1. amorphous phase of In-Ga-Zn-O with 4:1:1 cation stoichiometry, O atom (bonded to 4 In; 3.38 Å from the defect) at an O vacancy (charge +2; the missing O was bonded to 3 In and 1 Ga; nearest metals In at 2.2 Å, In at 2.4 Å, Ga at 2.6 Å, In at 2.8 Å and In at 3.8 Å): r²SCAN (remark: not checked against measurements; a learned potential made the glass; without the cell's charged background, about 0.2 eV higher per unit of positive charge; with the core hole its sign may differ) initial-state chemical shift of the O 1s binding energy from its mean in the defect-free film 0.23 eV, initial-state contribution to the O 1s binding energy shift, referenced to the same atom with no defect present 0.20 eV
2. polar orthorhombic (Pca21) Hf0.5Zr0.5O2 with Y on 6.25% of the cation sites, Ti on 3.12% of the cation sites and compensating vacancies on 1.56% of the O sites, stress-free, one quasi-random Zr15Hf14Y2TiO63 cell, uniform polarization reversal with the polar and spacer layers swapping roles: LDA (remark: not checked against measurements) ΔEsw (switching barrier) 28.7 meV per formula unit, energy difference between the reversed and initial states at fixed dopant positions 10.1 meV per formula unit, Ps along c (ΔP/2) 50.7 μC cm⁻²
3. Mo (bcc) sigma-5 (310)[001] symmetric tilt boundary containing Ge, most stable interstitial site, one solute atom per 0.78 nm²: r²SCAN (remark: this method missed its lab check) solute binding energy relative to a substitutional site in bulk Mo, negative if bound 0.44 eV
4. clean Ir(111) surface, C atom (bonded to 3 H and Al) of intact adsorbed AlMe2Cl, coverage 0.98 per nm²: r2SCAN+rVV10 (remark: partly dissociated, with a bond stretched by over 18%) bond distance R(C–H) 1.09 Å, bond distance R(C–Al) 1.94 Å, vertical distance above the highest heavy atom of the adsorbate-free surface 3.7 Å